Computed values

According to a mean-field microkinetic model on optB88-vdW//rev-vdW-DF2 (worse than guessing on published processes), thermal Mo ALD on Mo(110) with molybdocene dihydride pulsed first and O2 second (doses: 10 Pa for 2 s then 100 Pa for 10 s, with 5 s purges) (remark: this model missed its lab check; the model has no sink for the precursor's carbon, so any that stays limits growth; saturation is unsure, as dense layers rebuild the surface; no growth of Mo, with solid MoO2 favoured; that may be false, as this functional puts deposition too far uphill) has a net growth per cycle (GPC) of Mo at 100 °C of 0.00 atoms/nm².